orthorhombic ordered Zr₀.₅Ti₀.₅Si (100) surface (Pmn2₁, orthorhombic), 3.7 Å film by DFT-LDA (remark: doubtful: it includes the strain energy of another functional's geometry) → surface energy 2.23 J/m²
rhombohedral IrPd (112̄0) surface (R3̄m, rhombohedral), 9.5 Å film by r2SCAN meta-GGA (remark: doubtful: it includes the strain energy of another functional's geometry) → surface energy 2.38 J/m²